crystal	symmetry	case	theory	remark	result
the gas-phase ligand exchange TiBr4 + Ga(CH3)3 → Ti(CH3)Br3 + Ga(CH3)2Br	-	-	r2SCAN-D4//ωB97X-D3(BJ)	not checked against measurements	ΔH of reaction at 298 K 4.6 kJ mol⁻¹
monoclinic HfO₂	P2₁/c, #14	carbon-calcium pair (C(O)–Ca(Hf)), ground-state configuration in each charge state	DD-r2SCAN	the pair may not be bound; the supercell may bias an open shell's anisotropy; not checked against measurements	gradient of formation energy against tensile biaxial strain, (001) plane, charge -3, p-type limit (E_F at VBM) -360 meV/%; strain derivative of the defect formation energy under uniaxial tension along [100], charge state -3, Fermi level at the VBM -214 meV/%
amorphous In-Ga-Zn-O (In:Ga:Zn = 3:1:1)	-	O atom (neighbours Ga at 1.81 Å (which has 4 O), Zn at 1.99 Å (4 O), In at 2.17 Å (5 O); 2.47 Å from the defect) at an O vacancy (charge +2; the missing O was bonded to 2 In, 1 Ga and 1 Zn; nearest metals Zn at 2.3 Å, In at 2.5 Å, In at 2.7 Å, Ga at 2.9 Å and In at 3.1 Å), spectral broadening 1 eV, measured ZnO peak used as the energy calibration standard	r2SCAN with a full core hole	not checked against measurements; a learned potential made the glass	maximum cross-section σ_max of the 1st of 4 O K-edge absorption peaks 0.95 Mb; absolute height of the 2nd of 4 peaks in the oxygen K-edge absorption spectrum 0.69 Mb; photoabsorption cross-section σ at the 3rd of 4 O K-edge peaks 0.84 Mb; σ_abs at the 4th of 4 O K-edge maxima 0.41 Mb
interstitial O in amorphous InGaZnO4 (cooled at 3 K/ps)	-	-	HISS	a learned potential made the glass; not checked against measurements; it may sooner change its charge at some sites; a lower hop is often missed	standard deviation over sites of the lowest single-hop barrier (charge -2, the spare oxide ion moves on) 0.39 eV
isolated Os adatom on Ru(10-10)	-	-	GGA-PBEsol	the same calculation in r2SCAN+rVV10 missed its lab check on barriers; functionals disagree on its spin	lowest hopping diffusion barrier 0.608 eV; adatom migration barrier for hopping in the second most favourable direction 1.363 eV; exchange diffusion barrier with a surface atom 1.730 eV
amorphous Si₂N₂O terminated with 1.7 NH₂, 3.4 OH and 3.4 NH groups per nm²	-	etch step (*O)Si(OH)3 + H2O(g) + H2O(g) → *OH + H2O(g) + Si(OH)4(g) (H2O breaking the last Si-O back bond, with a second H2O as the proton's relay; once the site has reacted with 2 H2O), four-coordinate Si site, Si-O = 1.62/1.63/1.63/1.68 Å in the initial state, 1.68 Å bond dissociates, 1.18 nm² periodic cell	HSE06-D3(BJ)//r2SCAN+rVV10	not checked against measurements; one patch of a glass that a learned potential made; one site of one small amorphous model; the surface is metastable, as it has a lower form	ΔE_ads of the co-adsorbed reactant pair (negative if favorable) -1.43 eV
CCCHO adsorbed on Ir(100)	-	-	r2SCAN+rVV10//rev-vdW-DF2	the same calculation in rev-vdW-DF2 missed its lab check	E_form (ref. CH₄(g), H₂O(g), H₂(g)) 3.90 eV
GaAs (F-43m) with Ca on 1.56% of the Ga sites (3.4×10²⁰ cm⁻³)	-	periodic array of neutral dopants, at the undoped r2SCAN lattice, no spin-orbit coupling	TASK on r2SCAN geometries	the same calculation in HSE06 missed its lab check	calculated doping-induced change in the separation of the host-like conduction and valence band edges -0.023 eV
one Sn adatom at the A step of Re(0001), the step with a square microfacet	-	-	transition-state theory on r2SCAN+rVV10	this method missed its lab check on barriers	per-path rate constant for hopping along the foot of the step at 25 °C 110 s⁻¹; per-path rate constant for hopping along the foot of the step at 100 °C 14000 s⁻¹; per-path rate constant for hopping along the foot of the step at 250 °C 3.3e+06 s⁻¹; per-path rate constant for hopping along the foot of the step at 400 °C 6.7e+07 s⁻¹
(Be, Zr)-codoped w-GaN with Be on 4.17% and Zr on 4.17% of cation sites	-	σ = 0, single SQS configuration, Ga₄₄Be₂Zr₂N₄₈	r2SCAN+rVV10	-	calculated density 6.022 g/cm^3; effective polar phonon frequency perpendicular to the c axis 551 cm⁻¹; c-axis effective polar phonon wavenumber 522 cm⁻¹
Si₂CN₄	Aea2, #41	ruthenium interstitial, Δμ_i = 0 for all elements, relative to the elemental phases	HSE	a lower state may be missing; a hybrid suits this metal reservoir poorly; not checked against measurements	formation energy (E_F = E_g/2) 3.33 eV; q minimizing the formation energy E_f(q) at E_F = E_g/2 above the VBM 0.00 e; E_form at the VBM (q = +3) -0.97 eV; E_form at the VBM (q = +2) -0.89 eV; E_form at the VBM (q = +1) 0.79 eV; E_form at the VBM (q = 0) 3.33 eV
monoclinic ZrO₂	P2₁/c, #14	osmium-for-zirconium substitution, charge -3, spin 1/2, about C1 symmetry, nucleus: Zr with 7 O at 2.05 to 2.36 Å, 3.65 Å from the atom with the most spin	PBEsol on HSE06 geometries	hardly checked against measurements for such a metal; this charge is never the stable one; the isotropic part lacks core polarization	⁹¹Zr anisotropic hyperfine coupling constant b (A∥ = a + 2b) -0.88 MHz
amorphous-phase In₂O₃	-	In atom (bonded to 6 O; 3.35 Å from the defect) at an O vacancy holding two H (charge 0; as two H on metals; the missing O was bonded to 3 In; nearest metals In at 2.2 Å, In at 2.3 Å, In at 2.4 Å, In at 3.2 Å and In at 3.2 Å)	LAK on r2SCAN geometries	such values missed their lab check, which had only other elements; a learned potential made the glass	nuclear quadrupole interaction constant C_Q(¹¹⁵In) -142 MHz
AlN	F-43m, #216	stretched along [110], otherwise unconstrained	r²SCAN	-	[001] lateral strain at a longitudinal tensile strain of 1% -0.6 %; [001] lateral strain at a longitudinal tensile strain of 2.5% -1.5 %; [001] lateral strain at a longitudinal tensile strain of 5% -3.3 %; [001] lateral strain at a longitudinal tensile strain of 7.5% -5.2 %; [001] lateral strain at a longitudinal tensile strain of 10% -7.3 %; [001] lateral strain at a longitudinal tensile strain of 12.5% -9.6 %
wurtzite BeO with Zn on 25% of the cation sites	-	stress-free, one quasi-random Be36Zn12O48 cell	r2SCAN+rVV10	-	average volume per cation 15.80 Å³; axial ratio c/a 1.619; average internal parameter u 0.3786
three-step thermal ALD of W on the W(110) surface with sequential W(CO)₆, O₂ and CH₃OH exposures	-	doses: 10 Pa for 2 s then 100 Pa for 10 s then 100 Pa for 10 s, with 5 s purges	a mean-field microkinetic model on r2SCAN+rVV10//rev-vdW-DF2 (worse than guessing on published processes)	this model missed its lab check; the model has no sink for the precursor's carbon, so any that stays limits growth; saturation is unsure, as dense layers rebuild the surface; no growth of W, with solid W17O47 favoured; that may be false, as this functional puts deposition too far uphill	net number of W atoms deposited per unit area per cycle at 100 °C 0.00 atoms/nm²
β-Ga₂O₃	C2/m, #12	titanium-vacancy pair (Ti(Ga)–V(O)), Ga site with 6 O neighbours at a mean 2.00 Å and O site with 4 Ga neighbours at a mean 2.01 Å, magnetic moment 1 μ_B at q = +2 and 0 μ_B at q = +1, metastable configuration at q = +1	HSE	one charge is never the lowest (negative U); it has rearranged away from the named sites; the pair isn't bound at some charges; such values missed their lab check	lattice relaxation energy in charge state +2, starting from the relaxed structure of charge state +1 1.29 eV
hydrolysis of the Zr–O bond in the ZrO₂ cluster model Zr(OH)₃-OZr(OH)₃ by H2O in aqueous solution	-	1 extra explicit H2O, pure water, hydrolysis	ωB97M-V/SMD//B3LYP-D4	this method missed its lab check; the metal has fewer neighbors than in many solids, so may react far more easily than its film; the metal may hold too few waters; ωB97M-V's barriers on metals are below measured ones; forms with a further bridge, which can be much lower, were left out	gas-phase electronic component of the free-energy barrier at 25 °C 25.9 kJ mol⁻¹; continuum solvation term of the activation Gibbs energy ΔG‡ at 25 °C 30.2 kJ mol⁻¹; ΔZPVE term in ΔG‡ (25 °C) -6.1 kJ mol⁻¹; thermal enthalpy term in the activation free energy at 25 °C -1.4 kJ mol⁻¹; entropy term (-TΔS) of the free energy barrier at 25 °C 1.6 kJ mol⁻¹
stibnite (Sb₂S₃)	-	tungsten-for-antimony substitution, Wyckoff position 4c, coordinated by 5 S at an average distance of 2.70 Å	DD-RSH-CAM	a charge may not be stable	ZPL energy for electron capture by the +2 charge state 0.96 eV
ScAl	Pm-3m	free-standing 1.01 nm diameter [110] nanowire, 20 atoms per repeat, as Al10Sc10, 300 K, current along the wire	PBEsol on rescaled r2SCAN geometries	not checked against measurements	G_ball 3.81 G₀; ballistic electrical conductance divided by cross-section area 0.373 ×10¹⁵ S/m²; area-normalized ballistic conductance relative to bulk 0.978; conductivity normalised by its bulk value at the same constant τ 0.345; relative contribution of the majority spin channel to the total ballistic conductance 64 %
pristine Rh(111)	-	intact adsorbed HNEtMe, at a coverage of 1.01/nm²	r2SCAN on r2SCAN+rVV10 geometries	-	work function with the adsorbate present 3.92 eV
MoCl₅* + Al* → MoCl₄* + AlCl* on Mo(321) (5.4 Al/nm² precoverage)	-	A = 1.11 nm²	rev-vdW-DF2	this method missed its lab check on clean surfaces' barriers; the clean surface was searched harder than the layer	transition-state energy relative to that on the clean surface, both referenced to the gas phase 2.11 eV
hexagonal La₂O₃	-	germanium-oxygen pair (Ge(La)–Oᵢ), charge 0, spin 1/2, about C1 symmetry, nucleus: O with 1 Ge at 1.76 Å and 3 La at 2.55 to 3.11 Å, part of the defect, 2.19 Å from the atom with the most spin	PBEsol on HSE06 geometries	this charge is never the stable one	isotropic ¹⁷O hyperfine constant A_iso -43.4 MHz; axial component of the ¹⁷O hyperfine tensor, (A∥ − A_iso)/2 -61.8 MHz; ¹⁷O quadrupole coupling constant 5.96 MHz; net spin within the atom's Voronoi cell 0.394 electrons
otherwise pristine Si(001)-2×1 surface except for one C atom located just underneath the site	-	reaction BH2* → BH* + H* (decomposition of an adsorbed fragment; the group's H moves to a surface Si atom that is three or more bonds from its site, and its B atom bonds to a surface Si atom that is two bonds from its site) at the two atoms of one dimer (Si-BH2 and Si-H), surface supercell of 2.36 nm²	rev-vdW-DF2//r2SCAN+rVV10	r2SCAN+rVV10 missed its lab check on barriers; a further reaction gives a lower product; may be too high, as neighbouring dimers tilt alike at a saddle; the surface rearranged as it relaxed	reverse barrier 1.01 eV